First-principles data

- dehydrated amorphous SiO2 with strained, exposed Si sites and 1.4 free OH/nm², C atom (in C6H16HfN2; bonded to 3 H and N; C-N 1.47 Å) of reacted Hf(NEtMe)4 (split into C6H16HfN2 (on O and Si) and 2 × C3H8N (on Si)), coverage 0.69 per nm²: PBEsol ΔSCF on r2SCAN+rVV10 geometries (remark: not checked against measurements; one small patch, and a learned potential made the glass; the surface is metastable, as it has a lower form; other products may be lower) C 1s BE shift with respect to C attached to 3 H and one N in gas-phase tetrakis(ethylmethylamino)hafnium -0.17 eV